NH2/NH-terminated β-Si3N4(0001) with 6.0 NH2 nm⁻² and 6.0 NH nm⁻², C atom (in a molecule with no bond to the surface; bonded to N and 2 C; C-N 1.35 Å, C-C 1.39 to 1.41 Å) of intact adsorbed benzotriazole, adsorbate coverage of 0.67 per nm² by HSE06 ΔSCF on r2SCAN+rVV10 geometries (remark: its lab check passed, but had no case like this) -> C 1s binding energy (referenced to the vacuum level of the adsorbate-free surface, calibrated to one measured line) 290.11 eV
c-BN, antisite boron on the nitrogen sublattice, net spin moment: 1 μB for charge -1, 0 μB for charge -2 by HSE06 -> (-/2-) CTL above the VBM 3.84 eV, (-/2-) CTL below the CBM 1.95 eV
homogeneous gas reaction in which Ta(CH3O)5 and Zn(C2H5)2 swap ligands to yield Ta(C2H5)(CH3O)4 and Zn(C2H5)(CH3O) by ωB97X-D3(BJ) -> length of the newly formed Ta–C bond in the first product 2.15 Å, first-product Mayer bond order for the newly created Ta–C bond 1.04, charge on Ta in the first product from Hirshfeld population analysis 0.82 e, Zn-O distance (new bond, second product) 1.78 Å, second-product Mayer bond order for the newly created Zn–O bond 0.90, Hirshfeld (stockholder) charge on the second product's Zn atom 0.55 e
amorphous phase of In-Ga-Zn-O with 2:1:2 cation stoichiometry, O atom (neighbours Ga at 2.04 Å (which has 5 O), In at 2.21 Å (6 O), In at 2.27 Å (6 O), In at 2.29 Å (6 O)), non-defective cell, melt-quench realization 7 by r2SCAN ΔSCF (remark: not checked against measurements; a learned potential made the glass) -> O 1s BE shift vs. mean O BE of the defect-free film -0.56 eV
amorphous phase of In-Ga-Zn-O with 1:3:6 cation stoichiometry, Zn atom (bonded to 4 O; 3.70 Å from the defect) at interstitial H (charge +1; as a hydroxyl; nearest metals Zn at 2.5 Å, Zn at 2.5 Å, Zn at 2.6 Å, Ga at 3.1 Å and In at 3.6 Å) by HSE06 on r2SCAN geometries (remark: such values missed their lab check; a learned potential made the glass; includes a lasting rearrangement of the glass) -> C_Q(⁶⁷Zn) 29.3 MHz
[Cr(C2HO4)(H2O)4]²⁺ complex in water, octahedral, quartet, ligand bound by 2 carboxyl O, protonated at carboxyl O; ligand, in any protonation state: oxalate by B3LYP-D4/C-PCM with no outer waters -> length of the shortest bond between Cr and a carboxyl O of the ligand 1.948 Å, maximum bond length d(Cr–O) to the ligand's carboxyl oxygen 2.013 Å, length of the shortest Cr–OH₂ bond 1.996 Å, greatest chromium–oxygen bond length to an aqua ligand 2.008 Å
amorphous In-Ga oxide (In:Ga = 1:1), O atom (bonded to 2 In and 2 Ga at 1.93 to 2.22 Å), defect-free, quenched sample 6 by HSE06 on r2SCAN geometries (remark: such values missed their lab check; a learned potential made the glass; the sign means little, as η is near 1) -> nuclear quadrupole coupling constant C_Q of ¹⁷O 2.01 MHz
hydroxylated α-Al2O3(0001), with 15.3 bridging OH per nm², N atom (in C10H24N3W; bonded to C and W; accepting an H bond from O; one of 2 alike) of the adsorbed product of the step O-H* + W(NtBu)2(NMe2)2 → O-W(NtBu)2(NMe2)* + HNMe2, coverage 0.73 per nm² by HSE06 ΔSCF on r2SCAN+rVV10 geometries (remark: not checked against measurements; the product may have lower forms) -> core-level N 1s binding-energy shift (relative to N bonded to C and W in gaseous W(NtBu)2(NMe2)2) -1.61 eV